crystal, symmetry, case, functional, density of states within about 0.4 eV of the Fermi level [states/eV per atom], spin polarisation near the Fermi level [%], net spin moment of the cell [μB], largest spin moment on one atom [μB]
rhombohedral Ti₃Pd₂Al₂, R3̄m, "neutral antisite Al on the Ti sublattice (next to 6 Al, 4 Pd and 4 Ti), cell size N_atoms = 28", optB88-vdW, 0.866, 5.00, 6.455, 1.190